Computed values

gaseous CrO2Cl, name: chlorodioxochromium; ωB97M-V without VV10//ωB97X-D3(BJ) (remark: not checked against measurements); mean static electronic polarizability: 7.66 Å³
acetylacetone (Hacac) adsorbed on the Rh(111) surface, Hacac: acetylacetone (enol); rev-vdW-DF2; shortest bond from adsorbate C to surface Rh: 2.14 Å; shortest bond from adsorbate O to surface Rh: 2.06 Å; longest C-C bond length within the adsorbate: 1.51 Å; longest C-O bond length within the adsorbate: 1.40 Å
bare NiAl (110) substrate, surface Ni atom (bonded to 6 Al and 4 Ni, and to C of the adsorbate; 0.1 Å below the adsorbate-free surface's top heavy atom) beside intact adsorbed CF3COOH, surface coverage 1.08 nm⁻²; r2SCAN ΔSCF on r2SCAN+rVV10 geometries (remark: its lab check passed, but had no case like this); core-level Ni 2p3/2 binding energy (from the Fermi level, calibrated to one measured line): 853.10 eV; core-level Ni 2p3/2 binding-energy shift (relative to the substrate's own line): 0.23 eV; initial-state part of the Ni 2p3/2 shift (relative to the substrate's own line): 0.28 eV; final-state (screening) part of the Ni 2p3/2 shift (relative to the substrate's own line): -0.05 eV
gaseous SnHEt3, name: triethylhydridotin; ωB97X-D3(BJ); Hirshfeld charge on the Sn atom: 0.44 e; Hirshfeld charge on the lone H on the central Sn: -0.11 e; Hirshfeld charge on each ethyl ligand: -0.11 e
α-cristobalite SiO2(101) with 4.9 Si-H per nm², etch step (*O)3SiH + HCl(g) → (*O)2SiHCl + *OH (HCl breaking the Si-O back bond), computational cell spanning 1.63 nm² in the surface plane; rev-vdW-DF2//r2SCAN+rVV10 (remark: not checked against measurements); adsorption energy before reaction (negative if bound): -0.25 eV; reaction energy (from the separated reactants to the product): 0.72 eV; reaction energy (from the separated reactants to the product, at the best site found): 0.13 eV
amorphous Si3N4 with 4.3 NH2 and 4.3 NH per nm², reaction N-H* + MoO2Br2 → N-MoO2Br* + HBr at a full inhibitor layer of acetic acid (bound by AcOH + NH2* → C2H3O2* + NH3; 4.3 per nm²), less one molecule per cell,, 1.16 nm² cell; r2SCAN+rVV10 (remark: one patch of a glass that a learned potential made; the slab has a lower form); reacting Mo-N distance at the transition state: 2.00 Å; reacting N-H distance at the transition state: 1.59 Å; reacting Mo-Br distance at the transition state: 3.39 Å; reacting H-Br distance at the transition state: 1.55 Å
gaseous SnCl2Br2, name: dibromodichlorotin; ωB97M-V//ωB97X-D3(BJ); change in the cation's energy on relaxing from the neutral's geometry: -0.79 eV; change in the anion's energy on relaxing from the neutral's geometry: -1.11 eV
OH-terminated amorphous HfO$_2$ (6.7 OH nm⁻²), surface Hf atom (bonded to 6 O, and to Cl of the adsorbate; 3.2 Å below the adsorbate-free surface's top heavy atom) beside reacted SiCl4 (split into Cl3Si (on O) and Cl (on Hf)), surface coverage 0.84 nm⁻²; PBEsol ΔSCF on r2SCAN+rVV10 geometries (remark: its lab check passed, but had no case like this; one small patch, and a learned potential made the glass; its calibration, in a metal, may not carry over; other products may be lower; less sure for a transition metal in a compound); core-level Hf 4f7/2 binding energy (from the vacuum level of the adsorbate-free surface, calibrated to one measured line): 20.48 eV
single V atom substituted for Mo in free-standing monolayer 2H-MoSe$_2$; dielectric-dependent range-separated hybrid r2SCAN; most stable charge with Fermi level in mid gap: -1 e; highest stable charge: 1 e; lowest stable charge: -1 e
amorphous InGaZnO$_4$ surface with an OH density of 6.9 nm⁻², reaction OH* + BuSH → SBu* + H2O (BuSH = butanethiol), cell footprint 1.16 nm²; rev-vdW-DF2//r2SCAN+rVV10 (remark: r2SCAN+rVV10 missed its lab check on barriers; one patch of a glass that a learned potential made; the slab has a lower form); activation barrier (from the adsorbed state): 0.30 eV; transition-state energy (relative to the separated reactants): -0.54 eV
ZrN in Fm-3m, Ru migration by the vacancy mechanism, on Zr's site, paired with a vacancy of Zr; RPBE on r2SCAN geometries (remark: the same calculation in r2SCAN missed its lab check; a lower path may be missing); activation energy of diffusion at a fixed vacancy concentration: 2.32 eV
helium–barium neutral-atom pair in isolation, in the lowest electronic state located; scalar-relativistic r2SCAN; energy of the next electron configuration found above the lowest (0.35 Å apart): 0.25 eV; energy of the next electron configuration found above the lowest (0.4 Å apart): 0.50 eV; energy of the next electron configuration found above the lowest (0.45 Å apart): 0.31 eV; energy of the next electron configuration found above the lowest (0.5 Å apart): 0.10 eV; energy of the next electron configuration found above the lowest (0.6 Å apart): 0.10 eV; energy of the next electron configuration found above the lowest (0.7 Å apart): 0.18 eV
one Ta atom on free-standing monolayer 1T-PtSe2 with one Se vacancy in the upper face; RPBE on r2SCAN+rVV10 geometries (remark: not checked against measurements; may not be converged; from below, a trap on the path costs more to leave; assumes that the spin changes freely); barrier to pass through the sheet from where it lands (from above): 2.68 eV; barrier to pass through the sheet from where it lands (from below): 0.08 eV
AsH3 adsorbed on bare Ir(111), coverage 0.98 per nm², intact; r2SCAN+rVV10 (remark: at best metastable, as a reacted form is lower in r2SCAN+rVV10); net Bader charge on the adsorbate: 0.37 e; work function change on adsorption: -0.92 eV
bond-breaking step CH$_4$* → CH$_3$* + H* on carbon-precovered molybdenum (321), 5.4 C nm⁻², 1.11 nm² of surface per periodic cell; rev-vdW-DF2 (remark: this method missed its lab check on clean surfaces' barriers; the surface itself rearranges; the layer rearranges into a lower form than its reference; the layer has a lower arrangement that the search missed; counts from the reactant's rearranged layer); activation barrier from the adsorbed reactant: 0.42 eV; reverse activation barrier from the separately adsorbed products: 1.60 eV
amorphous In-Ga-Zn-O (In:Ga:Zn = 1:3:2), O atom (bonded to 2 Ga and 2 Zn; 3.59 Å from the defect) at an O vacancy (charge +2; the missing O was bonded to 1 In and 3 Ga; nearest metals Ga at 2.2 Å, In at 2.3 Å, Ga at 2.5 Å, Ga at 2.6 Å and Ga at 3.0 Å); r²SCAN (remark: such values missed their lab check; a learned potential made the glass); quadrupole coupling C_Q of ¹⁷O: 3.72 MHz; field-gradient asymmetry η: 0.15